At the PBEsol level, the (11-20) surface of SrCaF2 (R-3m) (12.3 Å film) shows a vacuum work function of 2.37 eV.
At the r2SCAN+SOC level, the point defect Ge$_{Si}$ in C$_2$SiZr$_3$ (P6$_3$/mmc) (1 of 8 replaced) shows a density of states N(E) averaged over approximately E$_F$ ± 0.4 eV of 0.279 states/eV per atom.
At the HISS level, the CoCu$_2$Ni$_3$ (11$\bar{2}$0) surface (P3m1) (thickness t = 7.4 Å) shows a density of states N(E) averaged over approximately E$_F$ ± 0.2 eV of 0.232 states/eV per atom, an electron spin polarization in an energy window around E$_F$ of 11.10 % and a maximum site-projected spin moment of 2.420 μ_B.
At the HSE06 level, Cr$_3$Hf (C2/m) shows a density of states N(E) averaged over approximately E$_F$ ± 0.4 eV of 0.482 states/eV per atom.
According to PBEsol, the PdZn$_3$ (100) surface (I4/mmm) (thickness t = 5.5 Å) has a density of states N(E) averaged over approximately E$_F$ ± 0.2 eV of 0.374 states/eV per atom.
At the PBEsol level, the IrV$_9$ (100) surface (C2/m) (thickness t = 6.0 Å) shows a computed E$_g$ of 0.00 eV.
At the HSE06 level, the CdHgOSe (100) surface (Pca2$_1$) (thickness t = 6.7 Å) shows a computed smallest direct gap of 1.562 eV.
According to LDA, CdHgZn3S5 (Pm) (remark: doubtful: it includes the strain energy of another functional's geometry) has an enthalpy of mixing ΔH$_{mix}$ from the R3m end members Hg$_2$Zn$_3$S$_5$ and Cd$_2$Zn$_3$S$_5$ of -3.723 meV/atom.